Na3V6N11 in P4bm; PBE0; computed smallest direct gap 2.782 eV
ordered Ta0.5Nb0.5P in No. 187, +0.75% equibiaxial strain in (0001); PBEsol+SOC; mean Fermi velocity 3.364 10⁵ m/s
4H-SiC, -1.6% equibiaxial strain in (0001); EDIP (force field); energy relative to the unstrained cell 8.667 meV/atom; mean in-plane stress, positive in tension -8.527 GPa
graphite (C) in No. 194, -0.5% equibiaxial strain in (0001); rev-vdW-DF2; lattice constant a 2.453 Å; lattice constant c 6.632 Å; density 2.308 g/cm³; mean distance to the nearest neighbour 1.416 Å; shortest distance from C to its first shell of neighbours 1.416 Å; longest distance from C to its first shell of neighbours 1.416 Å [experiment: unstrained C (hexagonal, P63/mmc): a = 2.46, c = 6.7 Å; unstrained C (lonsdaleite, P63/mmc): density = 3.51 g/cm³]
Cd3 N1 Zn1 in No. 221; DFT (PBE); lowest optical phonon at the zone centre (negative if imaginary) -39.48 cm⁻¹
ordered ZnS0.5Se0.5 in No. 31; DFT (PBEsol); lattice constant a 3.879 Å; lattice constant b 6.728 Å; lattice constant c 6.368 Å; density 4.831 g/cm³; mean distance to the nearest neighbour 2.349 Å
Pt1 Se8 Sn3 in No. 12, +1% equibiaxial strain in (001); rev-vdW-DF2; hole mass (harmonic mean over directions) 0.301 m_e; energy relative to the unstrained cell 1.122 meV/atom; mean in-plane stress, positive in tension 0.732 GPa
Fe3 Y1 in No. 166, uniaxial strain ∥ [0001]: +1.5%; DFT (r2SCAN); volume 16 Å³ per atom